SeS2 in P1, Bi substituting for Se (site 1 of 2), 1 in 12 by LDA (remark: doubtful) -> computed width of the largest electronic gap close to EF 0.390 eV